DFT results

Mg2Si (space group Fm-3m), (311) surface, 17.2 Å film | rSCAN | electron affinity: 3.81 eV
Mo$_{3}$WS$_{4}$Te$_{4}$ (space group #25), $\mathrm{V_{S}}^{0}$ center (next to 3 Mo), 24-atom simulation cell | DD-PBE0 | computed widest gap near the Fermi level: 0.337 eV | computed gap between filled and empty levels: 0.337 eV
Ga$_{2}$In$_{3}$P$_{5}$ (space group #5) | DFT (PBEsol) | formation energy: -0.27 eV/atom
AlAgZr (space group #63), (010) facet, 8.0 Å slab | DFT-LDA | density of states within about 0.2 eV of the Fermi level: 0.633 states/eV per atom
Mo$_{2}$V (space group #139), $\mathrm{C_{i}}^{0}$ center, supercell of 27 atoms, under molybdenum-rich conditions | r2SCAN+SOC (remark: doubtful: it includes the strain energy of another functional's geometry) | formation energy: 0.17 eV
Li2TaO3 (space group C2/m) | hybrid DFT (HSE06) | computed widest gap near the Fermi level: 2.804 eV | computed gap between filled and empty levels: 1.472 eV
Pt$_{5}$V$_{4}$Ti (space group #123), (110) facet, 7.6 Å slab | r2SCAN+D3(BJ) | work function: 4.66 eV
LiGeBiTe$_{3}$ (space group #156) | DFT (r2SCAN) | computed widest gap near the Fermi level: 1.170 eV | computed gap between filled and empty levels: 1.170 eV
CdRb$_{2}$F$_{4}$ (space group #139), (001) facet, 20.7 Å slab | sX-LDA | electron affinity: 1.79 eV
HfNi$_{2}$Ge$_{2}$ (space group #139), $\mathrm{Cu_{Ni}}$ center, with 25% copper | rev-vdW-DF2 | density of states within about 0.4 eV of the Fermi level: 0.478 states/eV per atom
TaAu5 (space group C2/m), (110) surface, 5.6 Å film | hybrid DFT (HSE06) | density of states within about 0.2 eV of the Fermi level: 0.312 states/eV per atom
AuPtLaSi$_{2}$ (space group #129) | PET-OMat-S (machine-learned potential) | formation energy: -0.96 eV/atom